Calculations on hexagonal GeNbNi<sub>6</sub> (P-6m2) with DFT-PBEsol yield an electronic DOS in a window of about ±0.2 eV centered on the Fermi energy of 0.449 states/eV per atom, a Voigt–Reuss–Hill shear modulus of 78.27 GPa, a Young's modulus E in the Hill approximation of 210.4 GPa, a C11 of 356.5 GPa, a C12 of 171.2 GPa and a C13 of 146.0 GPa.